HISS gives Pd2CuSn (P4/mmm) a density of states within about 0.4 eV of the Fermi level of 0.366 states/eV per atom.
r2SCAN+SOC predicts that Pt2Si (I4/mmm) has a density of states within about 0.4 eV of the Fermi level of 0.274 states/eV per atom.
DFT-PBEsol gives As on the Si site (8-fold site) in Hf5Si4 (P63/mcm) (As doping level: 12.5%) a density of states within about 0.4 eV of the Fermi level of 0.389 states/eV per atom.
DFT-PBEsol gives a neutral Pt-on-Ge antisite in Zr6PtGe2 (P31m) (27-atom cell) a density of states within about 0.4 eV of the Fermi level of 0.989 states/eV per atom.
DFT-PBEsol gives Ni on the Cu site (site 3 of 3) in Sr2Cu4AlGe3 (C222) (1 of 12 replaced) a density of states within about 0.4 eV of the Fermi level of 0.424 states/eV per atom.
r2SCAN+SOC gives a neutral Pd-on-Cu antisite in LaPd8Cu4 (C2/m) (26-atom cell) a density of states within about 0.4 eV of the Fermi level of 0.773 states/eV per atom.
DFT-r2SCAN gives TiNb2TaC4 (P4/mmm) a density of states within about 0.4 eV of the Fermi level of 0.338 states/eV per atom.
MS-PBEl predicts that Hf4MoC3N2 (R-3m) has a density of states within about 0.4 eV of the Fermi level of 0.242 states/eV per atom.
BEEF-vdW predicts that Mn2Fe3 (C2/m) has a density of states within about 0.4 eV of the Fermi level of 1.443 states/eV per atom, a spin polarisation near the Fermi level of 8.13 % and a largest spin moment on one atom of 1.296 μB.
DFT-HSE06 gives a neutral Pd vacancy (site 3 of 5) in HfPd14Al (P4/mmm) (32-site supercell) a density of states within about 0.4 eV of the Fermi level of 0.622 states/eV per atom.
DFT-PBEsol predicts that Ni on the Cu site (site 2 of 2) in Cu3Sn (I4/mmm) (1 of 24 replaced) has a density of states within about 0.4 eV of the Fermi level of 0.265 states/eV per atom.
DFT-r2SCAN predicts that Al on the Co site (site 6 of 6) in Co6AgCu7 (Amm2) (Al doping level: 8.33%) has a density of states within about 0.4 eV of the Fermi level of 0.606 states/eV per atom, a spin polarisation near the Fermi level of -51.35 %, a net spin moment of the cell of 19.61 μB and a largest spin moment on one atom of 2.042 μB.